Computed values

1. ZnO (space group F-43m, no. 216): GLLB-SC hole eff. mass (directional harmonic avg.) 0.574 m0 [experiment: ZnO (P63mc): hole mass = 0.59 m_e (overall value)]
2. HgMgS₂ (space group P-4m2, no. 115): DFT (PBEsol) hole eff. mass (directional harmonic avg.) 0.343 m0, Hill-averaged shear modulus GH 16.69 GPa, VRH-averaged elastic modulus E 45.74 GPa, c11 90.07 GPa, c12 38.80 GPa